{"formula": "Cu₂Ga₆Ti₃Zn", "sg": "C2/m", "xc": "PBEsol", "formation energy [eV per atom]": -0.43}
{"formula": "Zn3CdO8", "sg": "R-3", "xc": "r2SCAN", "formation energy [eV per atom]": -0.81}
{"formula": "S₃SeTeZn₅", "sg": "R3m", "xc": "r2SCAN", "remark": "without LO-TO splitting", "highest zone-center phonon frequency [cm⁻¹]": 334}
{"formula": "In₂S₃", "sg": "C2/m", "case": "(001) plane strained biaxially by +2%", "measured": "In2S3 (β, I41/amd): electronic permittivity = 6.5 (300 K, n-type); In2S3 (γ, P-3m1): refractive index = 3.06 (300 K, As-doped)", "xc": "PBEsol", "remark": "doubtful", "mean electronic relative permittivity": 8.379, "long-wavelength refractive index (mean over directions)": 2.895}
{"formula": "delta-Al₃Pd₂", "case": "1.5 GPa", "xc": "MEAM (force field)", "volume [Å³ per atom]": 14.7}
{"formula": "Ba₃CdO₄", "sg": "Cmmm", "xc": "r2SCAN", "lowest optical phonon at the zone centre (negative if imaginary) [cm⁻¹]": -121.2, "mean electronic relative permittivity": 4.282, "long-wavelength refractive index (mean over directions)": 2.069}
{"formula": "BrF₆Rb", "sg": "R3̄m", "case": "in the unit cell of KBrF₆", "xc": "PBEsol", "theoretical band gap [eV]": 3.88}
{"formula": "CN₂NbW₂", "sg": "Amm2", "xc": "PET-OMAD-S (machine-learned potential)", "shear modulus (Hill average) [GPa]": 183.7, "Young's modulus (Hill average) [GPa]": 467.5, "Poisson's ratio (Hill average)": 0.272, "longitudinal speed of sound in a polycrystal [km/s]": 6.636, "transverse speed of sound in a polycrystal [km/s]": 3.712, "elastic Debye temperature [K]": 563.8}